Calculated properties

## ruthenium metal [P63/mmc], tungsten as a solute on the (0001) face, close-packed A step with fourfold microfacet, stepped (01-19) without reconstruction (A and B steps alternate, average terrace width 10.5 Å), substitutional W_Ru in the topmost layer at the terrace center, 8.1 Å of step per W
DFT (PBEsol) results
remark: converged only to about 0.04 eV
work-function shift Δφ with respect to the clean surface: 0.00 eV

## copper [Fm-3m], bismuth as a solute on the (111) face, vicinal (332) face without reconstruction, 11.7 Å terraces separated by close-packed B ledges (triangular microfacets), one ledge-attached Bi adatom per 7.6 Å of ledge
DFT (PBEsol) results
remark: converged only to about 0.04 eV
work-function shift Δφ with respect to the clean surface: -0.11 eV

## RuAl [Pm-3m], adsorbed atomic Cl on the (110) surface, unreconstructed, with the step along [1-11], on the vicinal (5 4 -1) surface with terraces 10.9 Å wide, one Cl per 10.3 Å of step, with Cl at the step, bonded to 1 Al of the step's edge and 1 Ru of the step's edge
DFT (PBEsol) results
remark: converged only to about 0.04 eV
work-function shift Δφ with respect to the clean surface: 0.15 eV

## aluminum [Fm-3m], atomic oxygen adsorbed on the (111) surface, fcc-site O* at the step with bonds to 2 Al(edge) and 1 Al(terrace), 1 O* per 8.5 Å of close-packed B step (triangular microfacet), unreconstructed vicinal (332), 13.1 Å terraces
DFT (PBEsol) results
remark: converged only to about 0.04 eV
work-function shift Δφ with respect to the clean surface: -0.04 eV